When orthorhombic Na₃Ca₂EuBiSb₂ (space group No. 38) is calculated with r2SCAN+rVV10, the calculated band gap is 0.31 eV.